Calculated properties

Experiment gives Co0.25Ni0.75 (alloy, Fm-3m) a saturation moment per atom of 0.89 μB.
Task: estimate the DFT-PBEsol result for Ni3Co [R-3m].
Answer: net magnetization 0.85 μB/atom